Calculated properties

crystal & space group & system & method & result \\
\hline
luzonite-type InGa3P4 & P-43m & Mg on In's site & hybrid DFT (HSE06) & transition level above valence band (0/-1) 0.06 eV; transition level below conduction band (0/-1) 1.99 eV \\
orthorhombic SbScTe3 & Pnma, #62 & hydrogen interstitial (H_i) & hybrid DFT (HSE06) & transition level above valence band (+1/-1) 0.64 eV; transition level below conduction band (+1/-1) 0.51 eV \\